DFT results

(2×2) phase of fcc-site O on Ir(111) at 1/4 ML coverage, Cl atom (bonded to Si, and to Ir of the surface) of intact adsorbed Si2Cl6, coverage = 0.98/nm2; RPBE ΔSCF on r²SCAN+rVV10 geometries (remark: its lab check passed, but had no case like this; at best metastable, as a reacted form is lower); core-level Cl 2p3/2 binding energy (from the Fermi level, calibrated to one measured line): 199.58 eV